Computed values

formula; space group; case; experimental value; functional; remark; result
(100)-oriented GaCsH4 surface; Pnma, #62; slab thickness = 14.8 Å; -; HISS+SOC; -; electron affinity 0.98 eV
ZnPd6W; P4/mmm, #123; -; -; WC; -; density of states within about 0.4 eV of the Fermi level 0.482 states/eV per atom
Sc2Bi2Sb2Te9; Cm; -; -; MACE-MPA-0+D3(BJ) (machine-learned potential); -; "shear modulus (Hill average) 18.53 GPa; Young's modulus (Hill average) 46.14 GPa; Poisson's ratio (Hill average) 0.245"
CsRbSb2S4; C2; (100) surface, 19.7 Å film; -; DFT (r2SCAN); -; surface energy 0.21 J/m²
(110)-oriented Ti2HfSb surface; Cmcm, #63; slab thickness = 7.6 Å; -; DFT (PBEsol); -; work function 3.71 eV
(010)-oriented ordered InCl0.6I0.4 surface; C2/m, #12; slab thickness = 7.2 Å; -; DFT (PBEsol); doubtful: the cell's symmetry or starting geometry may have kept it from a lower structure; ionization energy 5.12 eV
ordered CdS0.6Se0.4; Cm, #8; -; -; HSE06@PBE; -; calculated smallest direct gap 1.628 eV
(10-10)-oriented α-NiS surface; -; slab thickness = 8.8 Å; -; DFT (r2SCAN); -; density of states within about 0.2 eV of the Fermi level 0.717 states/eV per atom
(010)-oriented orthorhombic GaAgS2 surface; -; slab thickness = 4.0 Å; -; r2SCAN+D3(BJ)-ATM; -; surface energy 0.49 J/m²
MgZn2Se2Te; Imm2; (100) surface, 4.1 Å film; -; DFT (r2SCAN); -; surface energy 0.30 J/m²
stannite-type SnZnCu2Se4; -; In on the Cu site, site fraction 1/10; undoped SnZnCu2Se4 (tetragonal, I-4): band gap = 1.0 eV; hybrid DFT (HSE06); doubtful; calculated widest gap near the Fermi level 0.351 eV
NbMgCa4O6; C2/m, #12; -; -; WC; -; density of states within about 0.4 eV of the Fermi level 0.437 states/eV per atom
Ir5Rh4; I4/mmm; (100) surface, 12.1 Å film; -; HISS; -; work function 4.44 eV
α-MoB2; -; Zr on the Mo site, 25% Zr doping; -; PBEsol+DMFT; -; "largest lasting moment of a d shell in the paramagnet 0.156 μB; largest instantaneous moment of a d shell 1.742 μB"
(101)-oriented PtMg2 surface; I4/mcm, #140; slab thickness = 6.3 Å; -; DFT (LDA); doubtful; density of states within about 0.2 eV of the Fermi level 0.425 states/eV per atom
(101)-oriented ordered NbW0.8Mo0.2 surface; P4/mmm, #123; slab thickness = 12.6 Å; -; hybrid DFT (HSE06); -; calculated band gap 0.00 eV
CuLa3; Imm2, #44; -; -; DFT (PBEsol); -; lowest optical phonon at the zone centre (negative if imaginary) 47.44 cm⁻¹
(110)-oriented ordered Ba0.25Ca0.75Se surface; P4/mmm, #123; slab thickness = 12.2 Å; -; HSEsol; -; calculated smallest direct gap 2.870 eV
AlW4Nb5; P4/mmm, #123; neutral Nb monovacancy (next to 4 Al, 6 Nb and 4 W), periodic cell with 40 atoms; -; DFT (PBEsol); -; density of states within about 0.4 eV of the Fermi level 0.685 states/eV per atom
(001)-oriented Ti2As surface; I4/mmm, #139; slab thickness = 21.1 Å; -; PET-OMat-S (machine-learned potential); -; surface energy 1.33 J/m²
ordered In0.5Al0.5Sb; P-4m2, #115; neutral Sb on the Al site, 32-atom supercell, elemental reference states; -; DFT (LDA); doubtful: it includes the strain energy of another functional's geometry; formation energy 1.58 eV
Cu3Pt5; R-3m, #166; -; -; PET-OMat-S (machine-learned potential); -; volume 14.4 Å³ per atom
CuTaGe; Pnma, #62; neutral Ta monovacancy, periodic cell with 24 atoms; -; DFT (PBEsol); -; density of states within about 0.4 eV of the Fermi level 0.366 states/eV per atom
GaIn4As3Sb2; Cm, #8; neutral In monovacancy (site 1 of 4), 30-atom supercell, elemental reference states; -; optPBE-vdW; doubtful: it includes the strain energy of another functional's geometry; formation energy 1.69 eV